Calculated properties

DFT-HSE06 gives BiTi₂Sb (#4) a density of states N(E) averaged over approximately EF ± 0.4 eV of 0.452 states/eV per atom and a formation energy referenced to the P213 phases of TiBi and TiSb of 6.889 meV/atom.

HISS gives the Mn_Fe defect (site 6 of 6) in NiPdCo₄Fe₆ (#99) (dopant: Mn, 16.7%) (remark: doubtful: the cell isn't fully relaxed) a density of states N(E) averaged over approximately EF ± 0.4 eV of 0.193 states/eV per atom, a spin polarization near the Fermi level of 8.61 %, a total magnetic moment per cell of 28.21 μ_B and a max. atomic spin moment ms of 3.959 μ_B.

MS0 gives In₂Au (#225) (remark: doubtful) a density of states N(E) averaged over approximately EF ± 0.4 eV of 0.297 states/eV per atom.

DFT-HSE06 predicts that In₅ZnCa (#123) has a density of states N(E) averaged over approximately EF ± 0.4 eV of 0.369 states/eV per atom.

DFT-r2SCAN predicts that the neutral V_Co defect in In₂CoSc₃ (#123) (cell size N_atoms = 24) has a density of states N(E) averaged over approximately EF ± 0.4 eV of 0.464 states/eV per atom, a spin polarization near the Fermi level of 3.45 % and a max. atomic spin moment ms of 1.601 μ_B.

DFT-r2SCAN gives the Ta_Nb defect (6-fold site) in AlNb₂TiC₃ (#160) (substituted fraction x = 1/8) a density of states N(E) averaged over approximately EF ± 0.4 eV of 0.426 states/eV per atom.

DFT-PBEsol gives the Si_Al defect (next to 9 Al and 3 Cr) in Al₈Cr₅ (#160) (substituted fraction x = 1/16) a density of states N(E) averaged over approximately EF ± 0.4 eV of 0.863 states/eV per atom, a total magnetic moment per cell of 0.000 μ_B and a max. atomic spin moment ms of 0.000 μ_B.

DFT-HSE06 gives the neutral V_Ta defect (site 2 of 2) in Ta₃ZrC₄ (#139) (cell size N_atoms = 32) a density of states N(E) averaged over approximately EF ± 0.4 eV of 0.187 states/eV per atom.

OFR2 predicts that BaCuO2 (P3121) has a density of states N(E) averaged over approximately EF ± 0.4 eV of 0.548 states/eV per atom.

r2SCAN+SOC gives 1T-NbTe₂ (#164) a density of states N(E) averaged over approximately EF ± 0.4 eV of 0.589 states/eV per atom.

HSE12 gives Ag substituting for Rh in ScRh2Ni (P4/mmm) (1 in 16) a density of states N(E) averaged over approximately EF ± 0.4 eV of 0.609 states/eV per atom.

DFT-r2SCAN gives the neutral Sn_La defect (next to 2 La, 2 Pd and 5 Sn) in Sn₃PdLa₄ (#25) (cell size N_atoms = 32) a density of states N(E) averaged over approximately EF ± 0.4 eV of 0.786 states/eV per atom.